Computed values

Compound  Symmetry  Case  Functional  Result
Sr2Ru2NiIrAs4  No. 21  -2.4% (010) biaxial strain  HISS  V/N 18.9 Å^3/atom
Cs2La2SSe3  No. 156  +0.75% (0001) biaxial strain  r2SCAN meta-GGA  length of lattice vector a 4.476 angstrom; c-axis lattice parameter 16.51 angstrom; density ρ 4.710 g cm⁻³; average nearest-neighbor distance 3.167 angstrom; shortest bond length from La to its first coordination sphere 2.958 angstrom; longest La–neighbour distance in the first coordination sphere 3.050 angstrom
Li2Ag2TiSe4  No. 21  -  r2SCAN meta-GGA  hole conductivity effective mass (directional harmonic mean) 0.657 m₀
GaBrI2  No. 2  -  SevenNet-0+D3(BJ) (machine-learned potential)  formation enthalpy -0.91 eV per atom
CdInGaSe2Te2  No. 5  under 1 GPa pressure  HSE06 hybrid DFT  theoretical bandgap energy 1.82 eV
Ti2TaW5  No. 12  -  r2SCAN meta-GGA  bulk modulus K 241 GPa
SnPb4Si3  No. 38  -  r2SCAN meta-GGA  density ρ 6.739 g cm⁻³; average nearest-neighbor distance 2.600 angstrom; length of lattice vector a 4.571 angstrom; unit-cell parameter b 8.096 angstrom; c-axis lattice parameter 13.74 angstrom; mean Sn–neighbor distance (4 nearest neighbors) 2.930 angstrom
CaAgBi  No. 186  -  PET-OMat-S (machine-learned potential)  V/N 27.5 Å^3/atom